| crystal | system | method | MBO of the extra H–B bond between the two reactants | sum of Hirshfeld charges on the atoms of the first reactant [e] |
|---|---|---|---|---|
| the reactant complex of the gas-phase ligand exchange NbH2F3 + BH3 → NbH3F2 + BH2F | singlet | ωB97X-D3(BJ) | 0.70 | 0.12 |